First-principles data

HSE06 gives Ni3 Pt2 Sn4 (P3m1) a ΔEf of -0.44 eV/atom.
PET-OMat-S (machine-learned potential) predicts that Co4Pt5 (I4/mmm) has a ΔEf of -0.08 eV/atom.
r2SCAN gives B1 Bi1 O1 V1 (P4/nmm) a ΔEf of -0.26 eV/atom.
PBEsol predicts that Al2 As1 P1 (R3̄m) has a ΔEf of -0.21 eV/atom.
MACE-MPA-0 (machine-learned potential) gives Au2 Fe1 Ni8 (C2/m) a ΔEf of 0.05 eV/atom.
PET-MAD-S 1.6 (machine-learned potential) gives LaHg2Tl (Fm-3m) a ΔEf of -0.45 eV/atom.
r2SCAN gives Fe3Co4Si (I41/amd) a ΔEf of -0.32 eV/atom.
MACE-MPA-0 (machine-learned potential) gives CuInSb (I4mm) a ΔEf of 0.15 eV/atom.
PBEsol predicts that C1 In2 Sn1 (P6₃/mmc) has a ΔEf of 0.62 eV/atom.
PET-OMAD-S (machine-learned potential) gives Pt4 Rh1 Sc5 (P4/mmm) a ΔEf of -1.17 eV/atom.
HSE06 gives Ba1 O8 V5 (P4/m) (remark: doubtful: it includes the strain energy of another functional's geometry) a ΔEf of -2.47 eV/atom.
rVV10 gives PdZrMoSe6 (P3m1) a ΔEf of -0.58 eV/atom.